* YScAl$_4$ (F-43m, no. 216): r²SCAN density of states within about 0.2 eV of the Fermi level 0.579 states/eV per atom, shear modulus (Hill average) 70.47 GPa, Young's modulus (Hill average) 167.5 GPa, elastic constant C11 192.4 GPa, elastic constant C12 38.04 GPa, elastic constant C44 66.33 GPa